Nb-Co-Al compound Nb2CoAl3 (space group No. 194), (10-10) surface plane, 13.3 Å slab; r²SCAN; E_surf: 2.10 J/m^2
zinc titanium oxide Zn2TiO4 (space group No. 95), P at the Zn position (PZn) (4-fold site), on 1 of 8 sublattice sites; HSE; computed largest Eg near the Fermi energy: 1.486 eV; computed occupied-unoccupied gap: 1.486 eV; net magnetic moment of the simulation cell (spin only): 1 μB; maximum site-projected spin moment: 0.363 μB [measured: undoped Zn2TiO4 (cubic inverse spinel, Fd-3m): optical gap 3.44 eV (direct Tauc plot, phase assigned within multiphase powder, diffuse reflectance Tauc plot)]
YLaNa2Te2S2 (space group No. 10); B1WC (remark: doubtful: it includes the strain energy of another functional's geometry); alloy formation enthalpy from the P2/m parent compounds Na2LaYS4 and Na2LaYTe4: 76.23 meV/atom
PtTiSe3Te (space group No. 8); r2SCAN+D3(BJ); density of states N(E) averaged over approximately EF ± 0.4 eV: 0.422 states/eV per atom
niobium manganese silicide Nb2MnSi2 (space group No. 127), (100) surface plane, 9.5 Å slab; HSE (remark: not the ground state); computed band gap: 0.00 eV
Co-Ag-Cu compound Co3AgCu2 (space group No. 156), (11-20) surface plane, 7.7 Å slab; r²SCAN; density of states N(E) averaged over approximately EF ± 0.2 eV: 0.544 states/eV per atom; DOS spin polarization near EF: -40.82 %; maximum site-projected spin moment: 2.110 μB
AuFrI2Cl (100) (space group No. 139), 16.2 Å slab; HSE; computed Eg^dir: 1.708 eV
SrMg2Sn4 (space group P-1), Ge substituting for Sn (site 4 of 4), 1 in 16; HSE; density of states N(E) averaged over approximately EF ± 0.4 eV: 0.314 states/eV per atom